{"formula": "gaseous Co(MeCp)", "case": "name: (methylcyclopentadienyl)cobalt", "xc": "PBE0-D3(BJ)//ωB97X-D3(BJ)", "vertical ionisation energy (VIE) [eV]": 6.45, "adiabatic ionization energy (AIE) [eV]": 6.43}
{"formula": "polar orthorhombic (Pca21) HfO2 with Ce on 6.25% of the cation sites", "case": "(001) film with ε_xx = ε_yy = -2% in the film plane, one Hf30Ce2O64 SQS supercell, homogeneous reversal, former spacer layers carrying the polarization afterwards and former polar layers acting as spacers", "xc": "HSE06 on r2SCAN+rVV10 geometries", "calculated electronic band gap (at the transition state) [eV]": 4.3}
{"formula": "c-silicon", "case": "substitutional Cd atom (Cd(Si)), charge -1, spin 1/2, about Cs symmetry, nucleus: Cd with 4 Si at 2.48 to 2.61 Å, part of the defect, 2.61 Å from the atom with the most spin", "xc": "DD-PBE0 on HSE06 geometries", "remark": "sensitive to the k-mesh", "N↑ − N↓ in the atom's Voronoi cell [electrons]": 0.113}
{"formula": "a-InGaZnO (In:Ga:Zn = 1:2:1)", "case": "Ga atom (bonded to 4 O; 2.86 Å from the defect) at an O vacancy (charge 0; the missing O was bonded to 1 In and 2 Ga; nearest metals Ga at 1.4 Å, In at 1.7 Å, Ga at 2.9 Å, Zn at 3.3 Å and Ga at 3.4 Å)", "xc": "r2SCAN meta-GGA", "remark": "not checked against measurements; a learned potential made the glass; with the core hole its sign may differ", "Ga 1s XPS binding energy shift (initial-state approximation) referenced to the mean of all Ga sites in the defect-free film [eV]": -0.01, "initial-state Ga 1s core-level binding energy shift relative to the same atom in the defect-free structure [eV]": 0.41}
{"formula": "wurtzite AlN with Sr on 4.17% of the cation sites and Sn on 4.17% of the cation sites", "case": "stress-free, one quasi-random Al44Sr2Sn2N48 cell, lowest unconstrained path found for polarization reversal in 48 formula units", "xc": "DFT-LDA", "remark": "not checked against measurements", "energy barrier for polarization reversal [meV per formula unit]": 85.0}
{"formula": "tricarbonyl(1,3-cyclohexadiene)ruthenium adsorbed on TiN(111), with a full layer of O in the places of the next N", "case": "molecular adsorption, coverage 1.08 nm⁻²", "xc": "r2SCAN+rVV10", "remark": "an idealized termination", "closest-contact distance between adsorbate H and surface Ti atoms not bonded to each other [angstrom]": 3.18, "largest Δd(Ru-C) on adsorption [angstrom]": 0.013}
{"formula": "AlC2Ta3 MAX phase", "case": "monocrystalline with (10-11) top facet, current flow in the plane of that facet and normal to [-12-10], zero surface specularity", "xc": "r2SCAN + a Boltzmann size-effect model", "remark": "not checked against measurements; its bulk resistivity comes from a calculation that missed its lab check", "295 K resistivity of a square nanowire, 5 nm × 5 nm cross-section [μΩ·cm]": 217, "295 K resistivity of a square nanowire, 10 nm × 10 nm cross-section [μΩ·cm]": 127, "295 K resistivity of a square nanowire, 20 nm × 20 nm cross-section [μΩ·cm]": 81.0}
{"formula": "interstitial fluorine in amorphous indium gallium zinc oxide (In:Ga:Zn = 2:1:3)", "case": "site occupied as fluoride at defect charge -1, F lying 2.13 Å from one Zn and 2.36 and 2.45 Å from two In cations, electron chemical potential at the CBM, ½F2 reference state", "xc": "HISS", "remark": "a learned potential made the glass; not checked against measurements; one site in one model", "defect formation energy, q = -1 [eV]": -3.15}
{"formula": "WCl5 adsorbed on the Si-terminated (112) surface of tetragonal WSi2 precovered with Si at 14.5 nm⁻²", "case": "lateral cell area: 1.24 nm²", "xc": "RPBE//rev-vdW-DF2", "remark": "the same calculation in rev-vdW-DF2 missed its lab check on clean surfaces; the search may have missed a lower arrangement of the layer", "E_ads (negative if bound) [eV]": -1.22, "weakening of adsorption relative to the clean surface (positive if weaker) [eV]": 0.09}
{"formula": "the aqueous reaction CH3COOH + Ti(OH)3(NHTi(OH)3) → Ti(OH)3(OC(O)(CH3)) + Ti(OH)3(NH2)", "case": "undissociated molecules at 1 mol/L in pure water, no explicit solvent", "xc": "LC-ωPBE-D3(BJ)/SMD//B3LYP-D4", "remark": "checked against only a few measurements", "Gibbs free energy of reaction at 25 °C [kJ/mol]": -64.7}
{"formula": "Cl-covered NiAl(110) (4.3 Cl/nm² on the terrace)", "case": "etch step *NiCl + *Cl → NiCl2(g) (the Ni is an adatom, and takes Cl from the terrace), A = 0.92 nm² per surface cell", "xc": "RPBE//r2SCAN+rVV10", "remark": "not checked against measurements; the open-shell product is less sure", "ΔE to the separated products [eV]": 1.63, "E_des (from the most stable adsorbed form found) [eV]": 1.86}
{"formula": "4H-SiC(0001), with one H on each top Si atom, after adsorbing 6.1 HCl per nm²", "case": "0.98 nm² cell", "xc": "r2SCAN+rVV10", "remark": "a rebuilt layer, which a real surface needn't reach; on the hexagonally stacked one of this polytype's two terraces; this method missed its lab check on level shifts", "E_vac(modified) − E_vac(unmodified), each relative to the potential deep in the slab [eV]": 0.14}
{"formula": "α-alumina", "case": "Zr on the Al site (Zr(Al)), ground-state configuration in each charge state", "xc": "r2SCAN meta-GGA", "remark": "the supercell may bias an open shell's anisotropy; not checked against measurements", "lowest principal elastic dipole moment at charge 0 (positive sign: defect expands the lattice) [eV]": 15.0, "second-largest principal component of the elastic dipole tensor for charge state 0 (positive if the defect expands the lattice) [eV]": 20.9, "P_1 in the 0 charge state (elastic dipole principal values ordered P_1 ≥ P_2 ≥ P_3, positive for dilatation of the crystal) [eV]": 22.5}
{"formula": "silica (SiO2)", "case": "primary knock-on oxygen atom, α-quartz phase, one run, 22.6 eV primary knock-on atom with 2 bonds to Si, 180 atoms, T = 0 K, initial velocity along [-0.02 0.02 0.01 -1] at 43° to one of its bond vectors, aimed 1.1 Å off the Si atom 1.2 Å ahead", "xc": "RPBE on r2SCAN geometries", "remark": "not checked against measurements", "stored defect energy after relaxation [eV]": 9.17}
{"formula": "amorphous InGaZnO4 with a low mass density of 4.75 g cm⁻³", "case": "O atom (bonded to 2 In, 1 Ga and 1 Zn at 1.89 to 2.23 Å), defect-free, melt-quenched sample 8", "xc": "r2SCAN meta-GGA", "remark": "such values missed their lab check; a learned potential made the glass", "electric quadrupole coupling constant C_Q of the O-17 nucleus [MHz]": -1.52, "asymmetry parameter of the nuclear quadrupole interaction": 0.11}
{"formula": "gas-phase reaction SiH2I2 + HF → SiH2FI + HI", "xc": "transition-state theory on ωB97M-V//PBE0-D3(BJ)", "remark": "not checked against measurements; the barrier from the reactants' complex may be much higher", "log10 of the pseudo-first-order rate coefficient (s⁻¹) at 200 °C under 100 Pa of the co-reactant": -7.8, "log10 of the pseudo-first-order rate coefficient (s⁻¹) at 300 °C under 100 Pa of the co-reactant": -5.9, "log10 of the pseudo-first-order rate coefficient (s⁻¹) at 400 °C under 100 Pa of the co-reactant": -4.5}
{"formula": "adsorbate-free Cu2O(111)", "case": "reaction Cu* + WCl6(g) → [1 W in Cu's place, with 5 Cl adsorbed]* + CuCl(g) at a top Cu atom (originally bonded to 1 O), A = 1.24 nm² per surface cell", "xc": "r2SCAN+rVV10", "remark": "not checked against measurements; a state may be metastable; its electronic state is in doubt; the new atom lies far from the old one's site", "energy change of the conversion reaction [eV]": -4.02}
{"formula": "clean Ru(0001) vs. methylated amorphous SiO2 as a proxy for SiOCH, with Si-CH3 and OH densities of 2.8 and 1.4 nm⁻²", "case": "initial uptake of (2,4-dimethylpentadienyl)(ethylcyclopentadienyl)ruthenium after the inhibitor bis(dimethylamino)dimethylsilane (100 Pa; a full layer wherever it stays), gas-phase precursor at a pressure of 10 Pa", "xc": "transition-state theory on rev-vdW-DF2//r2SCAN+rVV10 (no better than guessing on published processes)", "remark": "this method missed its lab check on sticking probabilities; first steps on ideal surfaces, not a film's selectivity; one patch of a glass that a learned potential made; the slab may have a lower form; this approach missed its lab check on selectivity; uptake on Ru(0001) may be too high; uptake on SiOCH is rough", "log10 uptake rate on Ru(0001) minus log10 uptake rate on SiOCH at 150 °C": 13.3, "log10 uptake rate on Ru(0001) minus log10 uptake rate on SiOCH at 250 °C": 9.8, "log10 uptake rate on Ru(0001) minus log10 uptake rate on SiOCH at 350 °C": 8.0}
{"formula": "dissociative electron attachment to gas-phase AlH3(CO) yielding H⁻ and AlH2(CO)", "xc": "CCSD(T)//ωB97X-D3(BJ)", "remark": "not checked against measurements", "thermodynamic energy threshold E_thr at 0 K [eV]": 2.58}
{"formula": "hafnium oxide (HfO2)", "sg": "Pca2_1", "case": "oxygen divacancy (Vac(O)–Vac(O)), charge -1, spin 1/2, on the O site with 4 Hf at a mean 2.18 Å and the O site with 4 Hf at a mean 2.18 Å, about C1 symmetry, nucleus: Hf with 6 O at 2.09 to 2.33 Å, 3.39 Å from the atom with the most spin", "xc": "HSE06 hybrid DFT", "remark": "hardly checked against measurements for such a metal; this charge is never the stable one; the electron may be partly the host's own; the orbital term is left out, and may be large; the isotropic part lacks core polarization", "¹⁷⁷Hf A-tensor eigenvalue of smallest magnitude [MHz]": -14.6, "¹⁷⁷Hf A-tensor eigenvalue of intermediate magnitude [MHz]": -15.9, "largest-magnitude principal value of the ¹⁷⁷Hf hyperfine tensor [MHz]": -20.2}
{"formula": "isolated neutral Ni–Ta atom pair", "case": "spin-polarized (unrestricted), lowest state found", "xc": "scalar-relativistic r2SCAN", "mean-square total spin ⟨S²⟩ at a distance of 0.35 Å": 3.76, "mean-square total spin ⟨S²⟩ at a distance of 0.4 Å": 3.84, "mean-square total spin ⟨S²⟩ at a distance of 0.45 Å": 3.76, "mean-square total spin ⟨S²⟩ at a distance of 0.5 Å": 3.76, "mean-square total spin ⟨S²⟩ at a distance of 0.6 Å": 8.75, "mean-square total spin ⟨S²⟩ at a distance of 0.7 Å": 8.75}
{"formula": "C54 TiSi2(001) under a thin melt-quenched Si3N4 layer", "case": "layer of 49 atoms per nm², mean of 2 samples, 157 Å² surface cell, with a the shortest axis and c the longest", "xc": "LAK + Boltzmann transport", "remark": "the same calculation in r2SCAN missed its lab check on pure metals; a learned potential made the layer; the bare face reconstructs in this cell", "surface diffuseness 1 − p (0 = fully specular)": 0.809, "(ρ_film − ρ_0)·t/2 for a thick film with two identical surfaces, averaged over current directions [μΩ cm nm]": 13.24, "one surface's contribution to (ρ − ρ_0)d in a thick film with current along [100] [μΩ cm nm]": 14.62, "one surface's contribution to (ρ − ρ_0)d in a thick film with current along [010] [μΩ cm nm]": 11.84}
{"formula": "the gas-phase reaction Si(OMe)3(Me-amd) → Si(OMe)2(Me-amd) + OMe", "case": "Me-amd: N,N'-dimethylacetamidinato", "xc": "ωB97M(2)//PBE0-D3(BJ)", "remark": "not checked against measurements", "bond dissociation enthalpy at 298 K [kJ/mol]": 462.8}
{"formula": "Al3Ti", "sg": "I4/mmm", "case": "(211) surface, outer planes as cut: Al/Al/Al/Ti at depths of 0.0/0.4/0.8/1.3 Å, axes: 3.8 × 3.8 × 8.6 Å", "xc": "rev-vdW-DF2", "remark": "not checked against measurements", "γ_surf (at mid-range chemical potentials) [J/m²]": 1.7, "γ_surf (Al-poor limit) [J/m²]": 1.8, "γ_surf (Al-rich limit) [J/m²]": 1.6}
{"formula": "Ru_5 cluster on graphene", "case": "unreacted adsorbed state", "xc": "rev-vdW-DF2", "remark": "the same calculation in r2SCAN+rVV10 missed its lab check; the program warned about an electronic state", "energy of the heaped or upright form less the flat-lying form [eV]": -1.55}
{"formula": "GaN(0001) with NH2 and NH3 coadsorbed in a 3:1 ratio and occupying all top-layer Ga sites", "case": "band of the N-H stretch of hydrogen-bonded NH3 bonded to Ga (mixed with the N-H stretch of hydrogen-bonded NH2 bonded to Ga; the highest in wavenumber of 3 such; 3 modes per cell), A_cell = 1.0 nm²", "xc": "DFT (PBEsol)", "remark": "not checked against measurements; the slab has an unscreened polarization field", "absolute IR intensity A per cell (E-field perpendicular to the surface) [km/mol]": 0.5}
{"formula": "the gas-phase reaction Al(CH3)2Cp → Al(CH3) + cyclo[CH(CH3)CHCHCHCH]", "xc": "PBE0-D3(BJ)", "remark": "not checked against measurements", "reaction enthalpy Δ_rH at T = 298 K [kJ/mol]": 237.2, "reaction entropy at 298 K and 1 bar [J/(mol K)]": 138}
{"formula": "gaseous Hf(NEtMe)3", "case": "name: tris(ethylmethylamido)hafnium", "xc": "ωB97M-V without VV10//ωB97X-D3(BJ)", "dipole moment [D]": 0.67}
{"formula": "tetragonal (P42/nmc) HfO2 with Gd on 6.25% of the cation sites, Sc on 6.25% of the cation sites and compensating vacancies on 3.12% of the O sites", "case": "stress-free, one quasi-random Hf28Gd2Sc2O62 cell", "xc": "HSE06 on r2SCAN+rVV10 geometries", "remark": "not checked against measurements; the tetragonal cell is distorted, and is tetragonal only on average; 4f levels left out", "calculated electronic band gap (counting any defect levels) [eV]": 5.9}
{"formula": "gas-phase dissociation MeNHNH2⁺ → NHMe⁺ (rearranged) + NH2", "case": "parent molecule: methylhydrazine", "xc": "ωB97M-V//ωB97X-D3(BJ)", "remark": "not checked against measurements", "dissociation energy at 0 K [eV]": 1.17}
{"formula": "amorphous In-Zn oxide (In:Zn = 1:3)", "case": "Zn atom (with a share of the trapped electrons; neighbours O at 1.98, 2.04 and 2.07 Å; nearest metal Zn at 2.60 Å; 1.79 Å from the defect) at an O vacancy (charge 0; the missing O was bonded to 1 In and 3 Zn; nearest metals Zn at 1.8 Å, Zn at 1.8 Å, Zn at 1.8 Å, In at 2.2 Å and Zn at 3.1 Å)", "xc": "LAK on r2SCAN geometries", "remark": "such values missed their lab check; a learned potential made the glass; includes a lasting rearrangement of the glass; the sign means little, as η is near 1", "⁶⁷Zn quadrupole coupling constant (C_Q) [MHz]": -11.9, "asymmetry parameter of the nuclear quadrupole interaction": 0.85}
{"formula": "polar orthorhombic (Pca21) Hf0.5Zr0.5O2 with Ca on 3.12% of the cation sites and compensating vacancies on 1.56% of the O sites", "case": "(111) film at -2% biaxial strain, one quasi-random Zr16Hf15CaO63 cell, single domain, axis 1 the long one and 3 along the polarization as counted from fluorite", "xc": "r2SCAN+rVV10", "remark": "not checked against measurements", "elastic constant C11 [GPa]": 421, "elastic constant C22 [GPa]": 401, "elastic constant C33 [GPa]": 387, "elastic constant C23 [GPa]": 135, "elastic constant C13 [GPa]": 139, "elastic constant C12 [GPa]": 176}